Calculated properties

r²SCAN run on tetragonal EuPt2Si2 (I4/mmm, #139) (remark: elastically unstable) finished: density ρ = 11.2 g/cm^3